First-principles data

AgMnSi [#216] by GGA-PBE → density of states within about 0.2 eV of the Fermi level 0.243 states/eV per atom, mean Fermi velocity 8.691 10⁵ m/s, spin polarisation near the Fermi level 65.42 %, elastic constant C11 85.91 GPa, elastic constant C12 90.65 GPa, elastic constant C44 23.65 GPa
MnCo2Ni [Pmm2] by LDA → density of states within about 0.2 eV of the Fermi level 1.627 states/eV per atom, mean Fermi velocity 1.677 10⁵ m/s, spin polarisation near the Fermi level 21.43 %, largest spin moment on one atom 1.952 μB